First-principles data

## amorphous InGaZnO4 with 6.9 OH per nm², band of the bend of OH bonded to Al and In (the lower in wavenumber of 2 such; one mode per cell) at the reacting site before the step O-H* + O-AlCl2* → (O)2AlCl* + HCl (earlier: AlCl3 monomer binds at O-H and loses Cl as HCl), 1.2 nm² cell
r2SCAN+rVV10 results
remark: one small patch, and a learned potential made the glass; other bonds also changed, which the equation doesn't show
fraction of the band's vibrational character from the assigned motion: 53 %

## hydroxylated α-cristobalite SiO2(101) (single silanols, 4.9 OH/nm²), band of the bend of OH bonded to Si (mixed with the Si-O stretch of O bonded to Mg and Si; one mode per cell) at the reacting site after the step O-SiMe3* + MgCp2 → O-Mg(C5H5)* + Si(C5H5)Me3 (earlier: SiMe3(NMe2) binds at O-H and loses NMe2 as HNMe2), 1.6 nm² cell
r2SCAN+rVV10 results
remark: the product may have lower forms
fraction of the band's vibrational character from the assigned motion: 61 %

## Ir(111) with a (2×2) O adlayer at quarter-monolayer coverage in fcc hollows, band of the bend of CH bonded to two C, Ir and Pt (mixed with the rock of CH2 bonded to C and Ir; the 4th highest in wavenumber of 4 such; 2 modes per cell) at the reacting site after the step Pt(MeCp)Me3 → C9H15Pt* + H* (Pt(MeCp)Me3 dissociates at a C-H bond of the ring's methyl), 1.0 nm² cell
r2SCAN+rVV10 results
remark: the product may have lower forms
fraction of the band's vibrational character from the assigned motion: 37 %

## hydroxylated α-Al2O3(0001), with 15.3 bridging OH per nm², band of the Al-O stretch of OH bonded to two Al (2 modes per cell) at the reacting site after the step O-H* + Si(nPr)Cl3 → O-Si(nPr)Cl2* + HCl, 1.4 nm² cell
r2SCAN+rVV10 results
remark: the product may have lower forms; less sure, as it couples to atoms that were held
fraction of the band's vibrational character from the assigned motion: 42 %